| formula | system | functional | remark | result |
|---|---|---|---|---|
| hydroxyl-covered monoclinic ZrO2(-111) with a bridging OH density of 4.5 × 10¹⁴ cm⁻² | C atom (in C5HF6O2; bonded to O and 2 C; one of 2 alike) of reacted hexafluoroacetylacetone (enol) (split into C5HF6O2 (on Zr) and H (on O)), adsorbed at an areal density of 0.75/nm² | PBEsol ΔSCF on r2SCAN+rVV10 geometries | not checked against measurements; other products may be lower; less sure, as electrons probably drifted into a level that the hole pulls down | chemical shift in C 1s binding energy against C bonded to O and 2 C in gaseous 1,1,1,5,5,5-hexafluoro-2,4-pentanedione (bonds of 1.23, 1.43 and 1.54 Å to heavy atoms) -1.82 eV |
| bare NiSi(010), in the setting Pnma, whose b is the shortest axis | C atom (in C4H10AlO; bonded to 3 H and Al) of reacted AlMe2(OiPr) (split into C4H10AlO (on Ni and Si) and CH3 (on Si)), coverage 0.44 per nm² | r2SCAN ΔSCF on r2SCAN+rVV10 geometries | not checked against measurements; the thin slab distorts; the surface is metastable, as it has a lower form; other products may be lower | ΔBE (C 1s, adsorbate-free surface WF added) vs. C bonded to 3 H and Al in the gas-phase DMAI monomer, AlMe2(OiPr) -1.59 eV; initial-state part of the C 1s shift (relative to C bonded to 3 H and Al in gaseous AlMe2(OiPr), after adding the adsorbate-free surface's work function) 0.55 eV; final-state (screening) part of the C 1s shift (relative to C bonded to 3 H and Al in gaseous AlMe2(OiPr), after adding the adsorbate-free surface's work function) -2.14 eV |